DFT results

[GGA-PBEsol] cubic CsRb2CrF6 (space group No. 225) (remark: doubtful: the cell and its end members may not have kept one structure): Rb3CrF6–Cs3CrF6 mixing energy (Fm-3m endmembers as reference) = 40.94 meV per atom
[r²SCAN] cubic Cs2RbCrF6 (space group No. 225) (remark: doubtful: the cell and its end members may not have kept one structure): Rb3CrF6–Cs3CrF6 mixing energy (Fm-3m endmembers as reference) = -35.42 meV per atom